Computed values

Calculations on Dy2Se3 in Pnma (start: HSE06) with G0W0@HSE06 (remark: 4f levels left out) yield a lowest direct HSE06+G0W0 bandgap of 1.33 eV and a difference between the lowest direct and fundamental band gaps (E_dir − E_g) from G₀W₀ on top of HSE06 of 0.00 eV.
With r2SCAN, we obtain for UV2O6 in P-31m a maximum local magnetic moment of 1.13 μ_B, a net magnetization of 0.45 T and an energy of the lowest non-ferromagnetic order relative to the ferromagnetic state of 6 meV per magnetic atom.